First-principles data

Heusler Co2MnSi in Fm-3m / r2SCAN+rVV10 / largest site-resolved magnetic moment 3.06 μB / saturation magnetization 1.35 T / magnitude of the spin polarisation P at the Fermi energy 100 % / energy of the lowest non-ferromagnetic order relative to the ferromagnetic state 186 meV per magnetic atom [expt.: ordered moment = 3.6 μB (L21, for Mn), saturation magnetisation = 1.282 T (bulk)]